{"compound": "wurtzite ZnS", "space_group": "P6_3mc", "method": "r2SCAN meta-GGA", "density [g/cm3]": 4.13, "decomposition energy (negative if stable) [meV per atom]": -597, "crystal binding energy relative to isolated atoms [eV per atom]": 3.19, "experiment": "density 4.09 g/cm³ (wurtzite 2H, X-ray density); ZnS (phase not stated): cohesive energy 3.16 eV per atom"}
{"compound": "K2SiF6", "space_group": "P-3m1", "method": "r2SCAN meta-GGA", "density [g/cm3]": 3.06, "decomposition energy (negative if stable) [meV per atom]": -71, "crystal binding energy relative to isolated atoms [eV per atom]": 4.71, "experiment": "K2SiF6 (hieratite, Fm-3m): density 2.665 g/cm³"}
{"compound": "PbTi2O6", "space_group": "P-31m", "method": "r2SCAN+rVV10", "density [g/cm3]": 6.50, "decomposition energy (negative if stable) [meV per atom]": 14, "crystal binding energy relative to isolated atoms [eV per atom]": 5.92}
{"compound": "rhombohedral YOF", "method": "r2SCAN+rVV10", "density [g/cm3]": 5.28, "decomposition energy (negative if stable) [meV per atom]": -31, "crystal binding energy relative to isolated atoms [eV per atom]": 6.96, "experiment": "density 5.23 g/cm³ (rhombohedral, powder, X-ray density, X-ray diffraction)"}